Calculated properties

With HSE, we obtain for an O vacancy with added H and F near the interface of amorphous HfO2 on amorphous SiO2 (0.3 Å into the amorphous HfO2 from interface 1) (remark: one site in one model; this method missed its lab check) a (+2/0) charge transition level above the VBM of amorphous HfO2 of 2.96 eV.